Calculated properties

[PBEsol] SrCa4Ag2 (space group P2_1/m), neutral V(Ca) defect (3-fold site), 28-atom supercell, elemental reference states: ΔE_f = 1.4 eV
[HSE06] Hf3Mn2Pd (101) (space group P4/mmm), thickness t = 9.0 Å: calculated band gap = 0.0 eV
[optPBE-vdW] Sr4CuNi3Ge2Si2 (space group Fmm2) (remark: doubtful: it relaxed to a cell whose proportions differ from the given one's by over 8%): cell volume per atom = 24 Å3/atom
[PET-OMat-S (machine-learned potential)] ordered Mg0.4Zn0.6S0.2Se0.8 (space group Cm): G_VRH = 22.69 GPa, Hill-averaged Young's modulus = 59.58 GPa, VRH Poisson's ratio = 0.313, v_L (polycrystal) = 4.524 km s⁻¹, shear sound speed (polycrystalline) = 2.361 km s⁻¹, Debye temperature from elastic constants = 271.9 K
[r2SCAN+rVV10] ordered Hf0.6Ti0.4N (space group I4/mmm), Sn(Hf) defect (site 2 of 2), 1 in every 15 substituted: near-Fermi-level density of states (DOS, window half-width ≈ 0.4 eV) = 0.371 states/eV per atom
[PET-MAD-S 1.6 (machine-learned potential)] YScN2 (space group C2/m): G_VRH = 132.6 GPa, Hill-averaged Young's modulus = 312.3 GPa, VRH Poisson's ratio = 0.177, v_L (polycrystal) = 8.108 km s⁻¹, shear sound speed (polycrystalline) = 5.077 km s⁻¹, Debye temperature from elastic constants = 706.9 K
[SevenNet-l3i5 (machine-learned potential)] Ca4Pd2Au (space group R-3m), neutral Au(Pd) defect, 28-atom supercell, elemental reference states: ΔE_f = -0.4 eV
[r²SCAN] Ba2InO3F (space group P4/nmm), (100) surface, 8.3 Å film: mean NN distance = 2.298 Å, slab thickness between the outermost nuclei = 6.603 Å, min. internuclear distance = 2.060 Å
[LDA] Sc5Co2In4 (100) (space group Pbam), thickness t = 7.5 Å: calculated band gap = 0.0 eV
[PBEsol] Cu2I3 (space group Cc), Ag(Cu) defect (site 2 of 2), 1 in every 12 substituted: near-Fermi-level density of states (DOS, window half-width ≈ 0.4 eV) = 0.778 states/eV per atom
[PBEsol] TiRh3 (space group Pm-3m), Sb substituting for Rh, 1 in 24: substitution energy E_sub = -0.8 eV
[r²SCAN] Zr2ZnAl (space group Amm2), (010) surface, 10.1 Å film: surface energy σ = 1.8 J/m²
[LDA] NbMo2 (10-10) (space group P-3m1), thickness t = 3.9 Å (remark: doubtful): near-Fermi-level density of states (DOS, window half-width ≈ 0.2 eV) = 1.108 states/eV per atom
[r²SCAN] Ba4NiSbO8 (space group Cmmm), neutral Ba interstitial, 28-atom cell: greatest distance moved by any host atom = 0.648 Å
[HSE06] InGaN2 (space group Pc), As substituting for N (site 3 of 4), 1 in 16 (remark: doubtful: the cell isn't fully relaxed): substitution energy E_sub = 1.5 eV
[r²SCAN] Ti4CP2N (11-20) (space group P-3m1), thickness t = 4.7 Å: mean NN distance = 2.138 Å, slab thickness between the outermost nuclei = 3.773 Å, min. internuclear distance = 1.973 Å